Q: What does r2SCAN+rVV10 give for the band of the bend of OH bonded to Si and Zr (mixed with the bend of OH bonded to Si; Si-O stretch of OH bonded to Si; one mode per cell) at the reacting site before the step Zr-O-H* + HfCl4 → Zr-O-HfCl3* + HCl (earlier: ZrCl4 binds at O-H and loses Cl as HCl, then H2O replaces the grafted group's Cl with OH, releasing HCl (three times)) on low-cristobalite SiO$_2$(101) (single-silanol coverage: 4.9 nm⁻²) (1.6 nm² supercell)?
A: The fraction of the band's vibrational character from the assigned motion is 36 %.